Compound & System & Theory & Remark & Result \\
\hline
gas-phase ligand transfer Co(acac)2 + BCl3 -> Co(acac)Cl + BCl2OC(CH3)(CHC(CH3)(O)) & acac: acetylacetonate & ωB97M-V//ωB97X-D3(BJ) & not checked against measurements & ΔH≠ at T = 298 K, quartet spin surface, step 2 of 2, relative to separated reactants -38.4 kJ/mol \\
vapor-phase conversion of WOF4 and In(CH3)3 into WO(CH3)F3 and In(CH3)2F by exchange of ligands & - & r2SCAN-D4//ωB97X-D3(BJ) & not checked against measurements & H(TS) − ΣH(isolated starting reactants) at 298 K for step 1 of 2 on the singlet path -34.6 kJ/mol \\
gas-phase ligand transfer Ta(N(CH3)2)5 + SiH2Cl2 -> TaH(N(CH3)2)4 + SiHCl2N(CH3)2 & - & PBE0-D3(BJ)//ωB97X-D3(BJ) & not checked against measurements & H(TS) − ΣH(isolated starting reactants) at 298 K for step 1 of 2 on the singlet path 6.1 kJ/mol \\
vapor-phase conversion of RhF6 and Zn(C2H5)2 into Rh(C2H5)F5 and Zn(C2H5)F by exchange of ligands & - & PBE0-D3(BJ)//ωB97X-D3(BJ) & not checked against measurements & ΔH≠ at T = 298 K, quartet spin surface, step 1 of 2, relative to separated reactants -315.6 kJ/mol \\
gas-phase protolysis MoCp2Cl2 + N2H4 → Mo(NH2NH)Cp2Cl + HCl & - & PW6B95-D3(BJ)//ωB97X-D3(BJ) & the same calculation in ωB97M-V missed its lab check on activation energies & H(TS) − ΣH(isolated starting reactants) at 298 K for step 2 of 2 on the singlet path 43.1 kJ/mol \\
vapor-phase conversion of ReF6 and BCl3 into ReClF5 and BCl2F by exchange of ligands & - & ωB97M-V//ωB97X-D3(BJ) & not checked against measurements; strong spin-orbit coupling is left out & enthalpy of TS 1 of 2 at 298 K relative to the separated reactants, doublet surface 78.7 kJ/mol \\
gas-phase protolysis Pt(CH3)2(cod) + PH3 → Pt(CH3)(PH2)(cod) + CH4 & cod: 1,5-cyclooctadiene & PW6B95-D3(BJ)//ωB97X-D3(BJ) & the same calculation in ωB97M-V missed its lab check on activation energies & H(TS) − ΣH(isolated starting reactants) at 298 K for step 2 of 2 on the singlet path 106.2 kJ/mol \\
formation of RuH2(O)(PF3)3 and N2 from RuH2(PF3)3 and N2O by gas-phase O-atom transfer & - & PW6B95-D3(BJ)//ωB97X-D3(BJ) & the same calculation in ωB97M-V missed its lab check on activation energies; a far lower saddle may exist & relative enthalpy of the triplet transition state for step 2 of 2 at 298 K (separated reactants = 0) 147.4 kJ/mol \\
gas-phase ligand exchange TiCpCl3 + AlH3 → TiHCl3 + AlH2Cp & - & PBE0-D3(BJ)//ωB97X-D3(BJ) & not checked against measurements; one step's saddle wasn't found in DFT & H(TS) − ΣH(isolated starting reactants) at 298 K for step 1 of 2 on the singlet path 22.4 kJ/mol \\
gas-phase oxidative addition Pt(acac)2 + CH4 → PtH(acac)2(CH3) & acac: acetylacetonate & PW6B95-D3(BJ)//ωB97X-D3(BJ) & the same calculation in ωB97M-V missed its lab check on activation energies; a run didn't converge & H(TS) − ΣH(isolated starting reactants) at 298 K for step 1 of 2 on the singlet path 162.2 kJ/mol \\
vapor-phase conversion of Rh(CH2CHCH2)(CO)2 and GeH4 into RhH(CO)2 and GeH3CH2CHCH2 by exchange of ligands & - & PBE0-D3(BJ)//ωB97X-D3(BJ) & not checked against measurements & H(TS) − ΣH(isolated starting reactants) at 298 K for step 2 of 2 on the singlet path 57.3 kJ/mol \\
silyl-transfer reaction Pt(CH3)2(CO)2 + Si2H6 → Pt(SiH3)(CH3)(CO)2 + SiH3CH3 in the gas phase & - & ωB97M-V//ωB97X-D3(BJ) & not checked against measurements; a far lower saddle may exist & H(TS) − ΣH(isolated starting reactants) at 298 K for step 2 of 2 on the singlet path 79.0 kJ/mol \\